Computed values

compound & case & theory & remark & result \\
\hline
a free-standing (110) film of 6 cation layers cut from tetragonal (P42/nmc) HfO2 & indexed on a 3.6 × 3.6 × 5.2 Å cell, with 1 HCl taken up on each face per 26 Å² cell & LDA on r2SCAN+rVV10 geometries & not checked against measurements; the film left that phase as it relaxed, and what it became depends on the search & excess energy per surface area (mean of both faces, relative to the crystal and free HCl at 0 K) 0.214 J/m²; energy relative to the bulk monoclinic (P21/c) phase and free HCl at 0 K 172.3 meV per cation \\
unsupported c-ZrO$_{2}$(111) film (P$\bar{4}$3m, 2 cation layers) & clean surface & HSE06 on r2SCAN+rVV10 geometries & not checked against measurements; the film left that phase as it relaxed, and what it became depends on the search & excess energy per surface area (mean of both faces, relative to the crystal) 1.038 J/m²; energy relative to the bulk monoclinic (P21/c) phase 854.8 meV per cation; magnitude of the difference between its faces' vacuum levels 0.00 eV \\
slab model of the orthorhombic Pca21 Hf$_{0.5}$Zr$_{0.5}$O$_{2}$ (001) surface (free-standing, 6 cation layers) & polar axis c, Hf and Zr in alternate planes, at +1.5% biaxial strain, bare, faces named by its polarization as cut & HSE06 on r2SCAN+rVV10 geometries & not checked against measurements; the film left that phase as it relaxed, and what it became depends on the search & excess energy per surface area (mean of both faces, relative to the equally strained crystal) 1.418 J/m²; energy relative to the bulk monoclinic (P21/c) phase without strain 490.9 meV per cation; vacuum level at the polarization's positive face minus that at its negative face 0.00 eV \\